Compound & Symmetry & System & Method & Remark & Result \\
\hline
HfO$_{2}$ & Pca2$_{1}$ & La$_{\mathrm{Hf}}$–Ta$_{\mathrm{Hf}}$ pair & r²SCAN & some electrons of La_Hf–Ta_Hf(-5) may be the host's own; La_Hf–Ta_Hf(-5) may not be converged; some electrons of La_Hf–Ta_Hf(-6) may be the host's own; La_Hf–Ta_Hf(-6) may not be converged & transition level above valence band (-5/-6) 4.95 eV \\
K$_{3}$H$_{5}$P$_{4}$O$_{14}$ & C2/c & (110)-oriented surface, terminated by H (out of KHPO$_{2}$) over a half-occupied layer of O, HPO, K, O, O, O, a half-occupied layer of O, HPO, KPO$_{2}$ (out of KHPO$_{2}$) and O, from the bulk band edges & HSE06 & - & ionization energy 7.69 eV \\
SrCo(AsO$_{4}$)(OH) & P2$_{1}$2$_{1}$2$_{1}$ & (010)-oriented surface, terminated by O over H and 2 O, from the bulk band edges & r2SCAN+U & - & electron affinity 3.08 eV \\
MgGe2O5 & P-1 & Sb on Ge's site, site 1b at 0 0 0.5, in the growth that favours it most & r2SCAN with HSE06 band edges & - & formation energy with Fermi level at valence band top (charge +1) -2.59 eV; formation energy with Fermi level at valence band top (charge -1) 5.70 eV \\